Simulation summary

Crystal	System	Theory	Remark	pre-reactive complex energy relative to the separated reactants (free molecule and empty glass) [eV]
amorphous SiBCN with 8% H (modelled as Si28B24N54C8H10)	reaction B-N + CH3OH → B-OCH3 + H-N of one molecule with one B-N bond, at one 1.43 Å bond picked as typical, with the attacked B bonded to 2 N and 1 C, and the leaving N to 2 B and 1 Si at angles of 107° and 120° to the bond	r2SCAN on r2SCAN+rVV10 geometries	not checked against measurements; the glass is a bond-switching model; this glass's gap and easiest reactions may be those of defects	-0.54